Simulation summary

* a parallel bilayer of BN sliding from Ab Bc to Ab Ca stacking, under a vertical pressure of 0.5 GPa, sites lettered from the bottom, anions in capitals: optB86b-vdW (remark: not checked against measurements; sensitive to the choice of valence shells) shear domain wall energy (Frenkel-Kontorova model) 0.772 eV/nm, E_DW (tensile wall, FK model) 1.237 eV/nm, width of a tensile stacking boundary according to the Frenkel-Kontorova model 10.10 nm
* a free-standing (101) film of 5 cation layers cut from tetragonal (P42/nmc) ZrO2, indexed on a 3.6 × 3.6 × 5.2 Å cell, at +3% biaxial strain, bare: r2SCAN+rVV10 (remark: not checked against measurements; it may have no barrier to the lower form; only metastable) mean surface M–(μ_2-O) bond distance 2.04 Å, ⟨q_Bader⟩ of surface O_2c -1.28 e, mean surface M–(μ_3-O) bond distance 2.19 Å, ⟨q_Bader⟩ of surface O_3c -1.35 e, mean surface M–(μ_4-O) bond distance 2.23 Å, ⟨q_Bader⟩ of surface O_4c -1.33 e
* amorphous oxide of In and Zn in the atomic ratio 1:5, Zn atom (bonded to 4 O; 3.61 Å from the defect) at interstitial H (charge -1; as H on metal; nearest metals Zn at 1.6 Å, Zn at 1.7 Å, Zn at 2.7 Å, Zn at 2.8 Å and In at 2.8 Å): LAK on r2SCAN geometries (remark: such values missed their lab check; a learned potential made the glass; usually not the lowest form at this charge) zinc-67 quadrupolar coupling C_Q 24.9 MHz
* Cl atom elimination from TiH₂Cl₂ upon gas-phase electron capture to leave the TiH₂Cl⁻ anion: ωB97M-V//ωB97X-D3(BJ) (remark: not checked against measurements; unsure, as CCSD(T) disagrees) thermochemical reaction threshold ΔE(0 K) 2.61 eV
* a-InGaZnO₄, In atom (bonded to 5 O; 3.49 Å from the defect) at interstitial H (charge -1; as a hydroxyl; nearest metals Zn at 2.6 Å, Zn at 2.7 Å, In at 2.7 Å, Ga at 3.1 Å and Ga at 3.3 Å): r2SCAN meta-GGA (remark: not checked against measurements; a learned potential made the glass; metals trap two of the electrons, and in HSE06 such forms are almost never as stable as charge +1; includes a lasting rearrangement of the glass; without the cell's charged background, about 0.2 eV higher per unit of positive charge; with the core hole its sign may differ) initial-state indium 1s core-electron binding energy minus its mean value in the film without defects 0.17 eV, change in the atom's initial-state In 1s binding energy on introducing the defect 0.10 eV
* gas-phase reaction Cu(hfac)2(NMe3) → Cu(hfac)2 + NMe3, hfac: hexafluoroacetylacetonato: a collision-limit estimate on ωB97M(2)//PBE0-D3(BJ) (remark: not checked against measurements) log10(k∞,max/s⁻¹) at 200 °C 9.0, log10(k∞,max/s⁻¹) at 300 °C 10.6, log10(k∞,max/s⁻¹) at 400 °C 11.7
* subsurface F (interstitial) at stepped Mo(321), F coverage 5.4 atoms/nm² (3 per cell), most weakly bound atom at its most stable site 2.15–4.3 Å below the surface, the rest staying adsorbed: RPBE on rescaled rev-vdW-DF2 geometries (remark: the same calculation in rev-vdW-DF2 missed its lab check on pure metals) energy with respect to surface-adsorbed F 6.03 eV
* wurtzite Ga₀.₇₅Sc₀.₂₅N alloyed with Lu at 12.5% of the cation sites, zero stress, single Ga₃₀Sc₁₂Lu₆N₄₈ SQS, monodomain state: HSE06 hybrid DFT (remark: the same calculation in r2SCAN+rVV10 missed its lab check) d33 19.0 pm/V, d31 -7.1 pm/V, d15 -2.7 pm/V, effective piezoelectric coefficient d33,f of a clamped film along c 10.44 pm/V
* bixbyite In₂O₃, Ru-for-In substitution (RuIn), lowest formation energy configuration for each q: r2SCAN meta-GGA (remark: not checked against measurements) Ω_rel for q = +1 with E_F at the valence-band maximum -5.5 Å³, relaxation volume for q = +1, E_F at the CBM -0.1 Å³
* CHF₃ on clean β-Ga₂O₃(010), intact molecule, surface coverage 0.73 nm^-2: rev-vdW-DF2//r2SCAN+rVV10 (remark: not checked against measurements; the surface is metastable, as it has a lower form) adsorption energy E_ads (negative = exothermic) -0.44 eV
* cubic CaF₂ in Fm-3m, cubic fluorite phase, [111] tensile loading, zero lateral and shear stresses: DFT (PBEsol) true stress at 1% elongation 0.84 GPa, true stress at 2.5% elongation 2.00 GPa, true stress at 5% elongation 3.58 GPa, true stress at 7.5% elongation 4.73 GPa, true stress at 10% elongation 5.45 GPa
* amorphous mixed oxide of indium, gallium and zinc in the atomic proportions 5:1:3, O atom (neighbours Zn at 2.00 Å (which has 4 O), In at 2.17 Å (6 O), In at 2.17 Å (5 O), In at 2.20 Å (5 O); 2.75 Å from the defect) at an O vacancy (charge +2; the missing O was bonded to 3 In and 1 Zn; nearest metals In at 2.3 Å, In at 2.3 Å, Zn at 2.6 Å, In at 2.6 Å and In at 3.7 Å): LAK on r2SCAN geometries (remark: such values missed their lab check; a learned potential made the glass) electric quadrupole coupling constant C_Q of the O-17 nucleus -1.74 MHz, η (EFG) 0.45
* the reaction Ir(MeCp)(chd)* → Ir(cyclo[CH2CHCHCHCHCH])(MeCp)* + H* on Ir(111) precovered with 7.4 O per nm², 1.61 nm² cell, chd: 1,3-cyclohexadiene: RPBE//rev-vdW-DF2 (remark: any barrier to entering the layer is left out) transition-state energy relative to the gas-phase reactant 0.68 eV
* intermediate of the gas-phase ligand exchange Al(N(CH3)2)3 + BH3 → AlH(N(CH3)2)2 + BH2N(CH3)2, S = 0, new bonds formed and old bonds not yet broken: PW6B95-D3(BJ)//ωB97X-D3(BJ) (remark: not checked against measurements) relative enthalpy at 298 K (vs. separated reactants) -184.4 kJ/mol
* layered hexagonal (held flat) AlN with Ca on 12.5% of the cation sites and Hf on 12.5% of the cation sites, stress-free, one quasi-random Al36Ca6Hf6N48 cell: r2SCAN meta-GGA (remark: not checked against measurements) lattice parameter a 3.430 Å, c 4.357 Å
* AbC BcA stacking configuration of parallel bilayer ZrSe₂, site letters run upward through the stack, cations lowercase and anions uppercase: r2SCAN+rVV10 (remark: not checked against measurements) E_VBM(Γ) − E_vac (top side) -5.964 eV, layer 1 contribution to the VBM (layers counted from the bottom) 50 %, layer 2 contribution to the VBM (layers counted from the bottom) 50 %, vacuum-aligned CBM at M (top-side vacuum reference) -5.261 eV, fraction of the CBM state localized on layer 1 from the bottom 50 %, fraction of the CBM state localized on layer 2 from the bottom 50 %
* 3-atom Co cluster on clean Si(100), p(2×2) asymmetric-dimer reconstruction, most favorable stacked or standing-up configuration: r2SCAN+rVV10 (remark: an atom lies within the surface) shortest Co-Co bond length in the cluster 2.38 Å, d_min to surface Si 2.20 Å, μ_spin(cluster), Hirshfeld 2.8 Bohr magnetons, metal–support adhesion energy of the whole cluster, with the free cluster held in its adsorbed shape (positive if bound) 8.23 eV
* HfO₂ in the tetragonal P42/nmc structure with Sm replacing 6.25% of the cations, charge-balanced by vacancies on 1.56% of the O sites, fully relaxed Hf₃₀Sm₂O₆₃ supercell, one special quasi-random structure: r2SCAN+rVV10 (remark: the tetragonal cell is distorted, and is tetragonal only on average) Z*(Sm), mean 4.07 e, Z*(Hf), mean 5.24 e, Z*(O), mean -2.62 e
* 4H-SiC(0001), with one H on each top Si atom, after adsorbing 6.1 HCl per nm², 0.98 nm² surface cell: r2SCAN+rVV10 (remark: a rebuilt layer, which a real surface needn't reach; from a provisional projection; on the hexagonally stacked one of this polytype's two terraces) average ICOHP of the intact Si–C back bonds before surface modification (lifted surface Si bonded to 2 added Cl) -7.02 eV, average ICOHP(Si–C) after modification over the back bonds that remain intact for a lifted surface Si bound to 2 added Cl -7.06 eV
* gas-phase reaction GaH2(NMe2) → GaH(NMe2) + H: CCSD(T)//PBE0-D3(BJ) (remark: not checked against measurements) bond dissociation enthalpy (BDE) at 298 K 348.1 kJ/mol
* bare TiN (100) substrate, Si atom (bonded to 3 Cl, and to N of the surface) of intact adsorbed Si2Cl6, surface coverage 0.86 nm⁻²: PBEsol ΔSCF on r2SCAN+rVV10 geometries (remark: not checked against measurements; partly dissociated, with a bond stretched by over 18%) Si 2p3/2 CLS (reference: Si bonded to 3 Cl and Si in Si₂Cl₆ gas, adsorbate-free surface WF added) -5.23 eV
* a free-standing (112) film of 8 cation layers cut from tetragonal (P42/nmc) HfO2, indexed on a 3.6 × 3.6 × 5.2 Å cell, with 4 H2O taken up on each face per 36 Å² cell: LDA on r2SCAN+rVV10 geometries (remark: the same calculation in r2SCAN+rVV10 missed its lab check; it may have no barrier to the lower form; only metastable) surface energy γ (mean of both faces, relative to the crystal and free H2O at 0 K) -1.01 J m-2, average adsorption energy E_ads per H₂O molecule, referenced to the clean slab (negative if favourable) -1.659 eV
* the reaction AlH2(CH3)* → AlH2* + CH3* on Al-terminated θ-CuAl2(001): harmonic transition-state theory on rev-vdW-DF2 (remark: this method missed its lab check on barriers) base-10 logarithm of the forward reaction rate constant in s⁻¹ at 200 °C 6.9, base-10 logarithm of the forward reaction rate constant in s⁻¹ at 300 °C 7.7, base-10 logarithm of the forward reaction rate constant in s⁻¹ at 400 °C 8.3, log10(k_rev/s⁻¹) at 300 °C, per site at unit coverages 9.0, common logarithm of the reaction probability per molecule striking the surface from the gas at 300 °C 0.0
* hydrogen at an interstitial site near the junction of monoclinic-phase HfO₂(001) and amorphous SiO₂, 4.7 Å beyond interface 1 into m-HfO₂, bonded neighbors 1 O at defect charge +1 and 3 Hf at defect charge -1: r2SCAN meta-GGA (remark: one site in one model; a metastable level in HSE06; the H stays a proton, with its electrons on the stack's own atoms; the same calculation in HSE06 missed its lab check) CTL (+1/0) relative to the m-HfO₂ VBM 4.48 eV, CTL (0/-1) relative to the m-HfO₂ VBM 1.97 eV
* aqueous cleavage of the Si-O bond of Si(CH2Cl)(OH)2-OSiH3 (a cluster model of a low-k film or a silane's monolayer) by acid hydrolysis with H3O⁺, plus 3 explicit H2O, etchant conc. 1 M, proceeding associatively on a path other than the lowest found: ωB97M-V/C-PCM//B3LYP-D4 (remark: this method missed its lab check; probably too high, as the hydronium must stay beside the bond) free energy of activation ΔG_act (25 °C, max. rise from reactants or any prior minimum) 100.1 kJ/mol
* GaSb, Y-for-Ga substitution (YGa): r2SCAN+rVV10 shortest Y–Sb separation, defect charge 0 2.93 Å, displacement of Y from the lattice site in charge state 0 2.27 Å
* aqueous conversion of [Zn(C7H6N2)(OH)(H2O)2]⁺ (tetrahedral, singlet, ligand bound by 1 ring N, protonated at ring N) to [Zn(C7H6N2)(OH)(H2O)3]⁺ (trigonal bipyramidal, singlet, ligand bound by 1 ring N, protonated at ring N), balanced by liquid water; ligand, in any protonation state: benzimidazole: ωB97M-V/SMD//B3LYP-D4 with no outer waters (remark: not checked against measurements) standard Gibbs free energy change at 25 °C 4.4 kJ/mol
* amorphous WO₃ with 4.1 × 10¹⁴ OH/cm² (model of W native oxide), reaction O-H* + HfCp(NMe2)3 → O-Hf(C5H5)(NMe2)2* + HNMe2 (HfCp(NMe2)3 = (cyclopentadienyl)tris(dimethylamido)hafnium), 10 Pa gas pressure, 1.46 nm² cell: transition-state theory on optB88-vdW//r2SCAN+rVV10 (remark: not checked against measurements; an upper limit; one patch of a glass that a learned potential made) Arrhenius activation energy for product desorption into the gas phase at 250 °C 0.77 eV, log10(k_des/s⁻¹) of the gaseous product at 250 °C 11.0
* hexagonal Pd₂Si in P-62m, interstitial F (Fᵢ), energetically preferred site, F with 1 neighboring Si: r2SCAN meta-GGA (remark: rough, from a coarse k-mesh) Ω_rel 14.2 Å³
* amorphous oxide of In and Ga in the atomic ratio 1:1, Ga atom (neighbours O at 1.83, 1.86 and 1.89 Å; H at 1.58 Å; nearest metal Ga at 2.90 Å; 1.58 Å from the defect) at an O vacancy holding two H (charge +2; as one H on metal and a hydroxyl; the missing O was bonded to 1 In and 2 Ga; nearest metals Ga at 1.6 Å, In at 2.1 Å, Ga at 2.7 Å, Ga at 3.0 Å and In at 3.2 Å): HSE06 ΔSCF on r2SCAN geometries (remark: not checked against measurements; a learned potential made the glass; without the cell's charged background, about 0.2 eV higher per unit of positive charge) XPS chemical shift ΔE_b of the Ga 2p level relative to its mean in the defect-free film 0.15 eV
* cubic AlRu in Pm-3m, interstitial B (Bᵢ), B incorporated from B₂H₆ with loss of H₂, at its preferred site coordinated to 2 Al and 4 Ru: PBEsol on rescaled r2SCAN geometries (remark: not checked against measurements) solution energy without ZPE correction 0.98 eV, ZPE-corrected solution energy (ZPE from r2SCAN) 0.67 eV
* gaseous GeCl2(PMe3), name: dichloro(trimethylphosphine)germanium: r2SCAN-D4//ωB97X-D3(BJ) (remark: not checked against measurements) first vertical ionization energy 8.12 eV, adiabatic IE 7.59 eV, adiabatic electron affinity (EA_a) 0.64 eV, first VDE of the corresponding monoanion 2.24 eV